First-principles data

DFT-PBE run on CsCl-type LiAg (Pm-3m, #221), ε_[110] = -1%, uniaxial finished: electronic DOS in a window of about ±0.2 eV centered on the Fermi energy = 0.294 states/eV per atom
rev-vdW-DF2 run on Ga2Se2Te (R3m) finished: electronic DOS in a window of about ±0.2 eV centered on the Fermi energy = 0.299 states/eV per atom
DFT-PBEsol run on NbTa3 (P4/mmm), on the lattice of NbMo3 finished: electronic DOS in a window of about ±0.2 eV centered on the Fermi energy = 1.177 states/eV per atom, average Fermi velocity = 5.921 10⁵ m/s
vdW-DF run on Hf2Ti2VN5 (Imm2, #44) finished: electronic DOS in a window of about ±0.2 eV centered on the Fermi energy = 0.487 states/eV per atom, spin polarization near E_F = 14.52 %
r2SCAN+D3(BJ) run on Hf2ZrSe4Te2 (P3m1, #156), +2% (0001) biaxial strain finished: electronic DOS in a window of about ±0.2 eV centered on the Fermi energy = 0.181 states/eV per atom, E(ε) − E(0) = 6.710 meV atom⁻¹, mean in-plane normal stress in the tension-positive convention = 2.089 GPa
GFN1-xTB (tight binding) run on GeSi3C4 (Pmm2, #25), external pressure of 2 GPa finished: electronic DOS in a window of about ±0.2 eV centered on the Fermi energy = 0.227 states/eV per atom
PBE+D3(BJ) run on MoReS4 (P-6m2), at 2 GPa finished: electronic DOS in a window of about ±0.2 eV centered on the Fermi energy = 0.514 states/eV per atom
DFT (LDA) run on NiSi2 (Fm-3m) finished: electronic DOS in a window of about ±0.2 eV centered on the Fermi energy = 0.288 states/eV per atom, average Fermi velocity = 6.646 10⁵ m/s
DFT-PBEsol run on ZrVW (Imma), -1% biaxial strain in the (001) plane finished: electronic DOS in a window of about ±0.2 eV centered on the Fermi energy = 1.089 states/eV per atom, E(ε) − E(0) = 2.368 meV atom⁻¹, mean in-plane normal stress in the tension-positive convention = -2.274 GPa
DFT (LDA) run on RuPd2Co3Si3 (Amm2, #38) finished: electronic DOS in a window of about ±0.2 eV centered on the Fermi energy = 0.997 states/eV per atom, spin polarization near E_F = -11.33 %, largest on-site spin moment = 0.294 Bohr magnetons
DFT-PBE run on Al2B2N3Sb (Amm2) finished: electronic DOS in a window of about ±0.2 eV centered on the Fermi energy = 0.187 states/eV per atom
DFT-PBEsol run on SnSiGe2 (Pmm2, #25) (remark: doubtful: the k-mesh, or the interpolation on it, may be too coarse) finished: electronic DOS in a window of about ±0.2 eV centered on the Fermi energy = 0.367 states/eV per atom
DFT-r2SCAN run on GeSi2C2Sn (P3m1, #156) finished: electronic DOS in a window of about ±0.2 eV centered on the Fermi energy = 0.280 states/eV per atom
DFT-PBE run on PtCoO2 (R-3m) (remark: doubtful) finished: electronic DOS in a window of about ±0.2 eV centered on the Fermi energy = 0.154 states/eV per atom, average Fermi velocity = 6.782 10⁵ m/s
DFT-PBE run on HfSi (Cmmm) finished: electronic DOS in a window of about ±0.2 eV centered on the Fermi energy = 0.465 states/eV per atom
LAK run on AuZn3 (P-6m2, #187) finished: electronic DOS in a window of about ±0.2 eV centered on the Fermi energy = 0.208 states/eV per atom